DFT results

the reaction Ni(PF3)4(g) + 1/2 Si2Cl6(g) + 3/2 H2(g) → NiSi(s) + 4 PF3(g) + 3 HCl(g)
functional: rev-vdW-DF2
remark: this method missed its lab check, putting depositions too far uphill
reaction free energy ΔG(T = 200 °C, pi = 1 bar for each gas): -0.22 eV
reaction free energy ΔG(T = 300 °C, pi = 1 bar for each gas): -0.84 eV
reaction free energy ΔG(T = 400 °C, pi = 1 bar for each gas): -1.46 eV